Simulation summary

InB5N6 [P-62m] | PBE+D3(BJ) | CBM effective mass 1.00 m_e
NaInO2 [R-3m] | SevenNet-0 (machine-learned potential) | lowest ω_opt(Γ) (< 0 if imaginary) -103.9 cm^-1
ordered Si0.75Sn0.25 [Cm] | PBE | N(E) within ~0.2 eV of E_F 0.430 states/eV per atom
AgCu2Al2 [R3m] | PET-OMat-S (machine-learned potential) | lowest ω_opt(Γ) (< 0 if imaginary) 64.30 cm^-1
SnPb3Ge4 [P-43m] | MACE-MPA-0 (machine-learned potential) | enthalpy of formation 0.20 eV/atom
AgNa3O2 [R-3m] | AM05 | second-order elastic constant C11 57.93 GPa | second-order elastic constant C12 34.55 GPa | second-order elastic constant C13 29.96 GPa | second-order elastic constant C33 46.34 GPa | second-order elastic constant C44 2.67 GPa
ordered ZnSe0.5Te0.5 [R3m], +1.5% isotropic strain within the (0001) plane | PET-OMat-S (machine-learned potential) | strain energy per atom 3.686 meV atom⁻¹ | average in-plane stress (tensile positive) 1.429 GPa
Co2Si [P6_3/mmc], pressurized to 3 GPa | PBE | N(E) within ~0.2 eV of E_F 0.904 states/eV per atom